With r²SCAN, we obtain for Ti6CrMn2Ir3 in Cmmm, no. 65 a mean interatomic distance between iridium and its 8 nearest neighbouring atoms of 2.641 Å.

Calculations on Sc6Ir3RhCu2 in Cm, no. 8 with r²SCAN yield a mean interatomic distance between iridium and its 8 nearest neighbouring atoms of 2.789 Å and a mean interatomic distance between rhodium and its 8 nearest neighbouring atoms of 2.792 Å.

With r²SCAN, we obtain for Nb8Mo6IrRu in Fmmm, no. 69 a mean interatomic distance between iridium and its 8 nearest neighbouring atoms of 2.784 Å.